| crystal | space group | case | method | remark | formation energy E<sub>f</sub> [eV] |
|---|---|---|---|---|---|
| Hg<sub>3</sub>Zn<sub>3</sub>S<sub>4</sub>Se<sub>2</sub> | Pmm2 | S<sub>Se</sub>[0] center (next to 4 Hg), pure-element reservoirs, 24-atom supercell | DFT-PBEsol | - | -0.1 |
| MgRuAs | Pnma | N<sub>i</sub>[0] center, pure-element reservoirs, 24-atom supercell | DFT (LDA) | doubtful: it includes the strain energy of another functional's geometry | 0.3 |
| Ti<sub>4</sub>AuGaC<sub>2</sub> | P-6m2 | V<sub>Ti</sub>[0] center (site 2 of 2), pure-element reservoirs, 32-atom supercell | DFT (r2SCAN) | - | 4.4 |
| SnSi<sub>7</sub>Ge<sub>8</sub> | Pmm2 | V<sub>Si</sub>[0] center (site 3 of 5), pure-element reservoirs, 32-atom supercell | MACE-MPA-0 (machine-learned potential) | - | 1.7 |
| InGa<sub>6</sub>P<sub>2</sub>As<sub>5</sub> | Imm2 | Cu<sub>i</sub>[0] center, pure-element reservoirs, 28-atom supercell | DFT (r2SCAN) | - | 2.2 |
| YAlGe | I4/mmm | V<sub>Al</sub>[0] center, pure-element reservoirs, 30-atom supercell | hybrid DFT (HSE06) | doubtful: it includes the strain energy of another functional's geometry | 0.3 |
| Hf<sub>2</sub>TaSe<sub>3</sub>Te<sub>3</sub> | P3m1 | Te<sub>i</sub>[0] center, pure-element reservoirs, 36-atom supercell | rVV10 | doubtful: a reported test of magnetic order or of stability may not show what is said of it | 1.8 |
| V<sub>6</sub>IrAl | Pm-3 | H<sub>i</sub>[0] center, pure-element reservoirs, 32-atom supercell | MS-PBEl | doubtful: it includes the strain energy of another functional's geometry | -0.1 |
| NbTi<sub>2</sub>Si<sub>3</sub>C<sub>6</sub> | P3m1 | V<sub>Si</sub>[0] center (site 2 of 3), pure-element reservoirs, 48-atom supercell | MACE-MPA-0 (machine-learned potential) | - | 5.1 |
| BaRuRhP<sub>2</sub> | I-4m2 | V<sub>Ru</sub>[0] center, pure-element reservoirs, 25-atom supercell | SOGGA | doubtful: it includes the strain energy of another functional's geometry | 2.3 |
| In<sub>4</sub>GaBAs<sub>6</sub> | P1 | V<sub>In</sub>[0] center (site 2 of 4), pure-element reservoirs, 36-atom supercell | r2SCAN+D4 | doubtful: it includes the strain energy of another functional's geometry | 3.2 |
| Cd<sub>8</sub>S<sub>5</sub>Te<sub>3</sub> | Cm | V<sub>S</sub>[0] center (site 4 of 5), pure-element reservoirs, 32-atom supercell | hybrid DFT (HSE06) | - | 3.0 |